Calculated properties

MnPdCaGe2 (space group I-4m2, tetragonal), (1 0 0) face, 8.3 Å film by DFT (LDA) (remark: doubtful) -> spin polarization near the Fermi level 0.14 %
BaH2Cu3V2O10 (space group C2/m, monoclinic), S incorporated on the O sublattice (site 1 of 4), 1 in 20 by DFT-PBEsol (remark: not the ground state) -> spin polarization near the Fermi level -21.85 %
CoPdNi3 (space group R3m), (11-20) surface, 3.8 Å film by DFT (LDA) (remark: doubtful) -> spin polarization near the Fermi level -75.17 %
Zr6Fe3Al8Ni (space group P-1), far pair by DFT-PBEsol (remark: not the ground state; doubtful: the cells may be in different spin or electronic states, so their differences needn't come from the stated change) -> spin polarization near the Fermi level -2.20 %
FeMn3Hf2 (space group R-3m, rhombohedral), neutral Mn on the Hf site, 24-atom cell by DFT-PBEsol -> spin polarization near the Fermi level 15.37 %, net magnetic moment of the simulation cell (spin only) 16.82 Bohr magnetons, largest single-site spin moment (m_max) 3.150 Bohr magnetons
L21 InAg2Dy, (1 1 0) face, 4.9 Å film by DFT-PBEsol -> spin polarization near the Fermi level -77.93 %, largest single-site spin moment (m_max) 4.507 Bohr magnetons
VZnScO4 (space group Imma, orthorhombic), F incorporated on the O sublattice (next to 2 Sc, 1 V and 1 Zn), 1 in 16 by BEEF-vdW -> spin polarization near the Fermi level 98.38 %, net magnetic moment of the simulation cell (spin only) 9 Bohr magnetons, largest single-site spin moment (m_max) 1.996 Bohr magnetons
NiMn5S8 (space group I-4m2, tetragonal), Zn incorporated on the Mn sublattice (4-fold site), 1 in 10 by vdW-DF-cx (remark: doubtful: the average over energy may be far from the value at the Fermi level itself, and can even change the other way) -> spin polarization near the Fermi level -44.97 %